{"formula": "melt-quenched amorphous La2O3-Al2O3-GeO2-Nb2O5 (29.1 mol% GeO2, 25.6 mol% Al2O3 and 12.8 mol% Nb2O5, balance La2O3)", "xc": "r²SCAN with HSE06's shift", "remark": "a learned potential made the glass", "calculated Tauc gap [eV]": 4.81, "refractive index at 633 nm": 1.945}
{"formula": "amorphous Ta43Zr35La22 oxide", "xc": "r²SCAN with HSE06's shift", "remark": "a learned potential made the glass", "calculated Tauc gap [eV]": 4.98, "refractive index at 633 nm": 2.140}
{"formula": "melt-quenched amorphous Se59Si24Sb17", "xc": "r²SCAN with HSE06's shift", "remark": "a learned potential made the glass; this method failed a lab check: Tauc gap, between like materials", "calculated Tauc gap [eV]": 1.74}
{"formula": "amorphous Si26Ge9Te37Se28", "xc": "r²SCAN with HSE06's shift", "remark": "a learned potential made the glass; this method failed a lab check: Tauc gap, between like materials", "calculated Tauc gap [eV]": 1.26}
{"formula": "amorphous Si60Na33B7 oxide", "xc": "r²SCAN with HSE06's shift", "remark": "a learned potential made the glass", "calculated Tauc gap [eV]": 5.93, "refractive index at 633 nm": 1.491}
{"formula": "amorphous Ga19Hf18Ti5Te58 oxide", "xc": "r²SCAN with HSE06's shift", "remark": "a learned potential made the glass", "calculated Tauc gap [eV]": 3.85, "refractive index at 633 nm": 2.069}
{"formula": "amorphous Si94Sr6 oxynitride with 53% N", "xc": "r²SCAN with HSE06's shift", "remark": "a learned potential made the glass", "calculated Tauc gap [eV]": 4.86, "refractive index at 633 nm": 1.804}
{"formula": "amorphous Si70Ca24B6 oxynitride with 68% N", "xc": "r²SCAN with HSE06's shift", "remark": "a learned potential made the glass", "calculated Tauc gap [eV]": 4.63, "refractive index at 633 nm": 1.893}
{"formula": "melt-quenched amorphous Hf0.57La0.43O1.13N0.44", "xc": "r²SCAN with HSE06's shift", "remark": "a learned potential made the glass", "calculated Tauc gap [eV]": 3.58, "refractive index at 633 nm": 2.252}
{"formula": "amorphous Zr66Ti19Hf15 oxide", "xc": "r²SCAN with HSE06's shift", "remark": "a learned potential made the glass", "calculated Tauc gap [eV]": 4.40, "refractive index at 633 nm": 2.229}
{"formula": "melt-quenched amorphous B0.7Al0.3O0.88N0.41", "xc": "r²SCAN with HSE06's shift", "remark": "a learned potential made the glass", "calculated Tauc gap [eV]": 5.35, "refractive index at 633 nm": 1.670}
{"formula": "melt-quenched amorphous Ta2O5-TiO2-Sc2O3 (40.9 mol% Ta2O5 and 5.1 mol% Sc2O3, balance TiO2)", "xc": "r²SCAN with HSE06's shift", "remark": "a learned potential made the glass", "calculated Tauc gap [eV]": 4.37, "refractive index at 633 nm": 2.186}
{"formula": "amorphous Si90Zn10 oxide", "xc": "r²SCAN with HSE06's shift", "remark": "a learned potential made the glass", "calculated Tauc gap [eV]": 5.95, "refractive index at 633 nm": 1.488}
{"formula": "amorphous As22Sn15Ge13Se50", "xc": "r²SCAN with HSE06's shift", "remark": "a learned potential made the glass; this method failed a lab check: Tauc gap, between like materials", "calculated Tauc gap [eV]": 1.09}
{"formula": "amorphous Si38In19Te43", "xc": "r²SCAN with HSE06's shift", "remark": "a learned potential made the glass; this method failed a lab check: Tauc gap, between like materials", "calculated Tauc gap [eV]": 0.447}
{"formula": "melt-quenched amorphous Si0.59B0.24Zr0.17O0.86N0.68", "xc": "r²SCAN with HSE06's shift", "remark": "a learned potential made the glass", "calculated Tauc gap [eV]": 3.81, "refractive index at 633 nm": 1.864}